- ZrTi<sub>2</sub>GeO<sub>8</sub> (space group No. 35): MACE-MPA-0+D3(BJ) (machine-learned potential) formation energy -2.92 eV per atom
- Zr<sub>2</sub>PtSi<sub>2</sub>Ge (space group No. 31), (1 0 0) surface plane, slab thickness = 6.0 Å: PBEsol surface energy 1.73 J/m²
- Ni<sub>5</sub>O<sub>8</sub> (space group No. 12), (1 0 0) surface plane, slab thickness = 13.5 Å: r²SCAN+rVV10 (remark: not the ground state) net magnetic moment 0.31 μB per atom
- ScAuIn (space group P63/mmc), (10-10) surface, 16.5 Å film: PBEsol surface energy 1.42 J/m²